First-principles data

gaseous Sn(OH)2, name: dihydroxotin | ωB97X-D3(BJ) | energy of zero-point vibrations: 0.716 eV | minimum harmonic frequency ω_min: 198 cm^-1 | highest harmonic frequency: 3902 cm^-1
3C-SiC (F-43m), interstitial Na, in the lowest form on its migration path | r²SCAN (remark: not checked against measurements) | one third of the trace of the isotropic elastic dipole tensor, Tr(P)/3, in the +1 charge state with the Fermi energy at the valence-band edge (positive if the defect expands the lattice): 20.7 eV
C-type dysprosia, Cl on the O site | HSE (remark: a lower state may be missing; the host's gap may be too narrow; this method missed its lab check; 4f levels left out) | trap level Et − Ev (0/+): 4.76 eV | donor ionization energy (0/+): 0.71 eV
aqueous conversion of [Zn(C3H2O4)(OH)(H2O)3]⁻ (distorted trigonal bipyramidal, singlet, ligand bound by 1 carboxyl O) to [Zn(C3H2O4)(OH)(H2O)]⁻ (tetrahedral, singlet, ligand bound by 2 carboxyl O), balanced by liquid water; ligand, in any protonation state: malonate | PBE0-D3(BJ)/SMD//B3LYP-D4 with no outer waters (remark: not checked against measurements) | standard Gibbs energy change at 25 °C: -31.0 kJ mol⁻¹
pristine Ir(111), surface Ir atom (bonded to H and 9 Ir; level with the adsorbate-free surface's top heavy atom; one of 3 alike) beside reacted B2H6 (split into B2H3 (on Ir) and 3 × H (on Ir)), coverage 0.98 per nm² | r2SCAN on r2SCAN+rVV10 geometries (remark: other products may be lower) | Bader atomic charge q(Ir) in the electronic ground state: -0.03 e | atoms-in-molecules (AIM) charge on Ir with the core vacancy present and its charge counted: -0.18 e
hydroxylated MgO(111), with 13.1 bridging OH per nm², surface Mg atom (bonded to 5 O, and to O of the adsorbate; 1.1 Å below the adsorbate-free surface's top heavy atom; one of 3 alike) beside the adsorbed product of the step OH* + CF3COOH → O2CCF3* + H2O, coverage 1.09 per nm² | r2SCAN+rVV10 (remark: the product may have lower forms) | smallest bonded Mg–O distance: 1.99 angstrom | longest Mg–O bond length: 2.09 angstrom | length of the Mg-O bond to the adsorbed species: 2.22 angstrom
diamond cubic Si (Fd-3m), interstitial F next to interstitial O, charge 0, spin 1/2, about Cs symmetry, nucleus: Si with 3 Si at 2.31 to 2.33 Å and 1 F at 2.40 Å, with the most spin | HSE (remark: this charge is never the stable one) | spin density integrated over the atom's Voronoi cell: 0.383 electrons | integrated s spin density inside the atomic PAW sphere: 0.017 electrons | atomic p spin population ρp (PAW sphere): 0.134 electrons | d-orbital spin population in the atom's PAW sphere: 0.003 electrons
(3-aminopropyl)triethoxysilane adsorbed on hydroxylated monoclinic ZrO2(-111), with 4.5 bridging OH per nm², coverage 0.75 per nm², intact | r2SCAN+rVV10 (remark: not checked against measurements; a bond of the surface opens) | energy of adsorption, negative when adsorption is favorable: -2.17 eV